MgO(100) after 2.8 per nm² O-to-2 F replacements on the bare surface, recoil ejection of MgF4 from the surface, kick along the outward normal to the group MgF4 as a whole with ligands that it shared with its neighbours, which has 4 F-Mg bonds to the surface and whose Mg is outermost, 1.41 nm² cell at 0 K, one trajectory after a recoil of 17.76 eV by r2SCAN molecular dynamics (remark: the fragment may still share charge with the slab where its flight was stopped) → sphere-integrated magnetic moment on the MgF₄ fragment after 8.98 fs 0.00 Bohr magnetons, sphere-integrated magnetic moment on the MgF₄ fragment after 19.59 fs 0.00 Bohr magnetons, sphere-integrated magnetic moment on the MgF₄ fragment after 28.74 fs 0.00 Bohr magnetons, sphere-integrated magnetic moment on the MgF₄ fragment after 40.22 fs 0.00 Bohr magnetons, sphere-integrated magnetic moment on the MgF₄ fragment after 54.34 fs 0.00 Bohr magnetons